CrNi2Ag (P4/mmm, #123), under an applied pressure of 10 GPa by r²SCAN -> mean atomic volume 11.7 Å^3/atom
MgCd3SeTe3 (Pmm2), +1% uniaxial strain along [010] by PBEsol (remark: doubtful) -> mean high-frequency relative permittivity 7.802, directionally averaged long-wavelength refractive index 2.793
chalcostibite CuSbS2 (Pnma, #62), -1% biaxial strain parallel to (001) by r²SCAN -> E_strained − E_unstrained 1.417 meV per atom, direction-averaged in-plane stress σip (positive for tension) -1.101 GPa
NaTaN2 (I-42d, #122) by PBEsol -> electron band mass 0.72 m_0
NiSnSb (F-43m, #216) by r²SCAN -> heat of formation -0.05 eV/atom
SnSiO4 (Cmmm, #65), shear strain of +3% between the [001] and [010] directions by PBEsol -> E_strained − E_unstrained 2.252 meV per atom, shearing stress 2.414 GPa
SrNi2As2 (I4/mmm, #139), +3% (100) biaxial strain, out-of-plane dimension fixed by MACE-MPA-0 (machine-learned potential) -> lowest zone-center optical phonon frequency (negative if imaginary) -49.64 1/cm
Ca3SeC3 (P-6m2, #187), +1% biaxial strain parallel to (0001) by r²SCAN -> mean atomic volume 19.4 Å^3/atom